First-principles data

compound	symmetry	theory	remark	net moment [μB per atom]
CuNb3O8	P21/c	r²SCAN+rVV10	-	0.00
Ho3Tl	#221	r2SCAN	4f moments left out	0.41
Ga4O7Pb	#15	r2SCAN	-	0.00
RbAg2CuTe2	C2/m	r²SCAN+rVV10	-	0.00
rocksalt magnesium monosulfide	#225	HSE06+D3	-	0.00
MgNb2O6 (magnesium metaniobate)	#136	r2SCAN	-	0.00
Ag2HfO3	C2/m	r2SCAN	-	0.00
Ta5As4	I4/m	r²SCAN+rVV10	-	0.00
trigonal hafnium molybdate	#163	r²SCAN+U	-	0.00
Ba2SnTe5	Pnma	r²SCAN+rVV10	-	0.00
Ca7InNb8F48	P-1	r2SCAN	the magnetic order is undecided	0.11
Al2BaSe4	#66	r2SCAN	-	0.00
ordered MoSe0.5S1.5	#156	r²SCAN+D4	-	0.00
LiCu3W4O16	P1	r2SCAN	-	0.00
InSn2Bi	I-42d	r²SCAN+rVV10	-	0.00
Ge2Sb2S5	P-3m1	r²SCAN+rVV10	-	0.00